First-principles data

## Ru adatom on Ru(1 ML)/Rh(111), pseudomorphic
RPBE results
remark: not checked against measurements; functionals disagree on its spin; the added element's arrangement is assumed
lowest-barrier direction's hop activation energy: 0.452 eV

## t-HfO2:In (P42/nmc) with 6.25% In on the cation sublattice and 1.56% charge-compensating V_O on the O sublattice, coherent with the (111) plane of the polar phase at -2% biaxial strain, in its own most stable orientation, one SQS supercell (Hf30In2O63)
HSE06 on r2SCAN+rVV10 geometries results
remark: not checked against measurements; the tetragonal cell is distorted, and is tetragonal only on average
calculated Eg (counting any defect levels): 5.5 eV

## methylated amorphous SiO2 (a model of SiOCH), with 2.8 Si-CH3 and 1.4 OH per nm², reaction [C2H3O2]* + Ru(C6H6)(chd) → [C2H3O2]Ru(C6H6)* + chd (Ru(C6H6)(chd) = (benzene)(1,3-cyclohexadiene)ruthenium) at a full inhibitor layer of acetic acid (bound by AcOH + OH* → C2H3O2* + H2O; 0.7 per nm²), 1.45 nm² cell
HSE06-D3(BJ)//r2SCAN+rVV10 results
remark: not checked against measurements; one patch of a glass that a learned potential made; the separated products may be too high; the slab may have a lower form
reaction energy from the separated reactants to the separated products: 3.13 eV

## Al3Sc in Pm-3m, interstitial Sc
PBEsol + transition-state theory with r2SCAN vibrations results
remark: the same calculation in r2SCAN missed its lab check on diffusion in compounds; its lowest form is Sc on Al's site plus Al interstitial
log₁₀ of the defect's own diffusivity (cm²/s, not multiplied by defect concentration) at 300 °C: -9.2

## tungsten-doped TiO2 (anatase) with titanium vacancies (Ti sites per 8 f.u.: 2 substituted, 1 empty), stress-free, lowest-energy arrangement identified
DFT-LDA results
remark: the same calculation in r2SCAN+rVV10 missed its lab check; these methods wrongly put other TiO2 phases below rutile
relative phase energy E − E(rutile): 33.8 meV per formula unit

## hydroxylated monoclinic HfO2(-111), with 2.3 terminal OH and 2.3 bridging OH per nm², band of the Hf-O stretch of OH bonded to Hf (one mode per cell) at the reacting site before the step O-H* + WF6 → O-WF5* + HF, 1.3 nm² cell
GGA-PBEsol results
remark: not checked against measurements; less sure, as it couples to atoms that were held
surface-normal component of the infrared intensity per cell: 22 km/mol

## near-interface oxygen vacancy in a-SiO2/a-InGaZnO4, 3.2 Å deep in the a-SiO2 layer measured from interface 1, bonded to 2 Si
HSE results
remark: one site in one model
net spin magnetic moment in charge state +2: 0.00 μB
shortest Si-Si distance across the vacancy in charge state +2: 5.44 Å

## Pca2₁ ZrO2 with 3.12% Mn on cation sites, compensated by vacancies on 1.56% of O sites, cell and ions relaxed to zero stress, single Zr31MnO63 SQS cell
GGA-PBEsol results
remark: not checked against measurements
a-axis lattice constant: 5.251 Å
lattice parameter b: 5.047 Å
c-axis lattice parameter: 5.082 Å

## reaction Mo((CH3)3CN)2(N(CH3)2)2* + O* → Mo((CH3)3CN)2(CH3NCH2)(N(CH3)2)* + OH* on Mo(110) precovered with 4.6 O per nm², surface cell area 1.75 nm²
r2SCAN+rVV10//rev-vdW-DF2 results
remark: the same calculation in rev-vdW-DF2 missed its lab check on clean surfaces' barriers
activation energy relative to the separately adsorbed reactants: 1.64 eV

## 4H-SiC (P63mc) with B on 2.78% of the C sites (1.3×10²¹ cm⁻³), periodic array of neutral dopants, site beside 4 Si (quasi-cubic), at the undoped r2SCAN lattice, site symmetry 3m, no spin-orbit coupling
LAK on r2SCAN geometries results
remark: not checked against measurements; another form is close in energy, and other methods may prefer it; its carriers are neither clearly free nor bound; the valence band edge is ill-defined
shift of the lowest minority-spin VBM-derived level upon doping: -0.233 eV
spectral weight of the lowest-energy component of the split valence band maximum in the minority-spin channel: 46 %
ΔE_VBM (doped − undoped, 2nd-lowest sublevel, minority spin): 0.469 eV
spectral weight of the 2nd-lowest sublevel of the split VB edge for minority spin: 51 %

## the reaction SiCl* → Cl* + Si* on Sc/Si-terminated ScSi(010) (axes c < a < b)
r2SCAN+rVV10//rev-vdW-DF2 results
remark: the same calculation in rev-vdW-DF2 missed its lab check; a bond is so stretched that an adsorbate may be little more than its pieces; the top lies below the separated reactants or products
activation energy from the adsorbed reactant: -0.02 eV

## the gas-phase insertion SiCl4 + SiCl2 → Si2Cl6
CCSD(T)//ωB97X-D3(BJ) results
H(products) − H(reactants) at 298 K: -140.4 kJ/mol

## H-covered Si(001)-2×1, strained by −3.0% in its plane, reaction Si2H6(g) + H* → SiH3* + SiH4(g) (exchange with a surface group; the molecule's Si atom gives one of its own H atoms to the leaving group, and takes the surface's) at a surface Si atom, 2.22 nm² surface cell
ωB97M-V//r2SCAN+rVV10 results
remark: not checked against measurements
E_ads of the unreacted molecule (negative = bound): -0.44 eV
reaction energy from separated reactants to separated products: -0.32 eV
energy change from separated reactants to products still adsorbed on the surface: -0.52 eV
energy required to desorb the gaseous product: 0.20 eV

## the reactant complex of the gas-phase reaction MoO2Br2 + SiH(NH2)3 → MoH(O)2Br + SiBr(NH2)3, singlet; second reactant: a molecular model of a hydride on nitride; surface modeled: silicon nitride
r2SCAN-D4//ωB97X-D3(BJ) results
remark: not checked against measurements
H − H(separated reactants) at 298 K: -61.5 kJ/mol

## InGaZnO4 in P2/m, Sn on In's site next to a vacancy of In, Ga and Zn ordered in rows, charge -2, on the In site with 6 O at 2.15 to 2.21 Å and the In site with 6 O at 2.17 to 2.23 Å, atom: O with 1 Zn at 1.92 Å, 1 Sn at 1.99 Å and 1 In at 2.11 Å, 2.0 Å from the defect
r²SCAN results
ground-state Bader charge of O: -1.26 e
Bader charge difference Δq of O (defective minus pristine crystal): 0.02 e

## RP Sr5Ti4O13, at zero stress
DFT-LDA results
remark: not checked against measurements
energy relative to 4 perovskite SrTiO3 + 1 rock-salt SrO: -237.6 meV per formula unit

## hydroxylated α-Al2O3(0001), with 15.3 bridging OH per nm², Mo atom (in Cl4Mo; bonded to 4 Cl, and to O of the surface) of the adsorbed product of the step O-H* + MoCl5 → O-MoCl4* + HCl, coverage 0.73 per nm²
PBEsol ΔSCF on r2SCAN+rVV10 geometries results
remark: its lab check passed, but had no case like this; its calibration, in a metal, may not carry over; the product may have lower forms; less sure, as electrons probably drifted into a level that the hole pulls down; about the mean of a spin-split line; functionals disagree widely; less sure for a transition metal in a compound
Mo 3d5/2 core-level binding energy (CLBE, from the surface's pre-adsorption vacuum level, aligned to one measured peak): 235.47 eV

## clean Si0.25Ge0.75(001)-2×1, band of the antisymmetric deformation of GeH3 bonded to Si (2 modes per cell) at the reacting site after the step GeH4(g) → GeH3* + H* (at the two atoms of one dimer (bare Si and bare Si)), cell area 2.5 nm²
rev-vdW-DF2 results
remark: the product may have lower forms
intensity-weighted mean harmonic frequency: 845 cm-1

## amorphous In-Ga-Zn oxide (In:Ga:Zn = 3:2:1), In atom (bonded to 5 O at 2.00 to 2.51 Å), defect-free, quenched sample 1
r²SCAN results
remark: such values missed their lab check, which had only other elements; a learned potential made the glass
¹¹⁵In C_Q: -341 MHz
η (EFG): 0.62

## second transition state in the aqueous cleavage of the Si-O bond of SiF3-OSiH3 (a cluster model of SiO2) by HF with HCl, 3 further explicit waters, etchant at 1 mol/L, its parts already together, associative path; at this point: H transfer
ωB97M-V/SMD//B3LYP-D4 results
Wiberg index of the scissile Si–O bond to the leaving group: 0.59
intrinsic atomic orbital (IAO) charge on the Si center: 2.06 e
q_IAO(leaving O): -0.90 e

## anatase titania, Ni atom occupying a Ti lattice site, global-minimum configuration found for each charge state
r²SCAN results
remark: the supercell may bias an open shell's anisotropy; not checked against measurements
change in formation energy per unit tensile biaxial strain in the (001) plane for charge state -2 with the Fermi level at the valence band maximum: -162 meV/%
strain derivative of the defect formation energy under uniaxial tension along [100], charge state -2, Fermi level at the VBM: -65 meV/%

## bare TiN(100) surface versus an amorphous SiO2 surface with 4.1 OH per nm², initial uptake of bis(tert-butylimido)bis(dimethylamido)molybdenum after the inhibitor acetic acid (100 Pa; a full layer wherever it stays), 10 Pa precursor partial pressure
transition-state theory on r2SCAN+rVV10 (no better than guessing on published processes) results
remark: this method missed its lab check on sticking probabilities; first steps on ideal surfaces, not a film's selectivity; one patch of a glass that a learned potential made; the limits are for a further step that takes 1 s or no time; the slab has a lower form; this approach missed its lab check on selectivity; uptake on SiO2 is rough; uptake on TiN(100) is rough
lower bound on log10 of the TiN(100):SiO2 uptake-rate ratio at 150 °C: -43.7
lower bound on log10 of the TiN(100):SiO2 uptake-rate ratio at 250 °C: -35.6
upper-bound log10 uptake-rate ratio TiN(100)/SiO2 at 150 °C: -39.4
upper-bound log10 uptake-rate ratio TiN(100)/SiO2 at 250 °C: -32.1

## an O vacancy near the interface of SiO2 on the polar faces of GaN, 2.7 Å into the amorphous SiO2 from interface 2, the N face, (000-1), of GaN against SiO2, at a site bonded to 2 Si, Fermi level at the VBM of GaN, against O2 molecules
HSE results
remark: one site in one model; not checked against measurements
defect formation energy E_f for q = +1: 3.17 eV
defect formation energy E_f for q = 0: 5.67 eV

## Pb2ZrTiO6 in R3m, Hf on Zr's site
r²SCAN results
remark: this charge state isn't settled
net atomic charge of Hf from Bader analysis, defect charge state +4: 2.67 e
net atomic charge of Hf from Bader analysis, defect charge state 0: 2.67 e

## gaseous ReO3Br, name: bromotrioxorhenium
B2GP-PLYP-D3(BJ)//ωB97X-D3(BJ) results
remark: not checked against measurements
AIE: 11.91 eV
VEA: 1.18 eV
adiabatic EA: 1.71 eV
anion vertical electron detachment energy (VEDE): 2.09 eV

## 4H-SiC(0001), with one H on each top Si atom, band of the umbrella of CH3 bonded to Si (3 modes per cell) at the reacting site after the step Si-H* + SiMe3(NMe2) → Si-SiMe3* + HNMe2, 1.0 nm² cell
rev-vdW-DF2 results
remark: not checked against measurements; the product may have lower forms
surface-normal component of the infrared intensity per cell: 6.0 km/mol

## SiH2Cl2* on Co/Si-terminated CoSi(100)
rev-vdW-DF2 results
remark: this method missed its lab check; some starts fell apart, so it may be short-lived
Ead (negative = bound): -1.66 eV
formation energy w.r.t. HCl(g) + SiH4(g) + H2(g): -3.25 eV

## near-interface nitrogen vacancy in a-Al2O3/a-Si3N4, at a depth of 0.2 Å in amorphous Si3N4 from interface 2, with 2 Al and 2 Si nearest neighbors
r²SCAN results
remark: one site in one model; a metastable level in HSE06; the defect moves or rebonds away from this site; includes a wider rearrangement of the stack; the same calculation in HSE06 missed its lab check
(+2/+1) charge transition level above the VBM of amorphous Si3N4: 0.27 eV

## gaseous Y(SH)2, name: bis(sulfanyl)yttrium
B2GP-PLYP-D3(BJ)//ωB97X-D3(BJ) results
remark: not checked against measurements
VIE: 6.41 eV
AIE: 6.21 eV
VEA: 1.35 eV
adiabatic EA: 1.48 eV
anion vertical electron detachment energy (VEDE): 1.51 eV

## bixbyite indium(III) oxide, Fe atom occupying an In lattice site, charge +2, spin 3/2, on the In site with 6 O at a mean 2.18 Å, about S6 symmetry, nucleus: In with 6 O at 2.11 to 2.25 Å, 3.84 Å from the atom with the most spin, mean of 6 alike
PBEsol on HSE06 geometries results
remark: the isotropic part lacks core polarization
Fermi contact hyperfine parameter a of ¹¹⁵In: 2.73 MHz
anisotropic ¹¹⁵In hyperfine interaction constant b (A∥ = a + 2b): 0.47 MHz

## aqueous half-reaction [Co(H2PO4)(H2O)5]²⁺ + e⁻ ⇌ [Co(H2PO4)(H2O)5]⁺, ligand, in any protonation state: phosphate
PBE0-D3(BJ)/SMD//B3LYP-D4 with 12 explicit outer waters results
remark: the method's mean absolute error on like measurements is 0.19 V; a structure keeps a stray imaginary mode
standard redox potential (vs. SHE): 2.03 V

## a free-standing (100) film of 6 cation layers cut from β (C2/m) Ga2O3, indexed on a 12.2 × 3.0 × 5.8 Å cell, 2×1 cell, with 2 HF taken up on each face per 35 Å² cell
r2SCAN+rVV10 results
remark: the same calculation in HSE06 missed its lab check; sensitive to the arrangement of H; the k-mesh can miss a band edge
bulk-referenced ionization potential (average of the two surfaces): 7.63 eV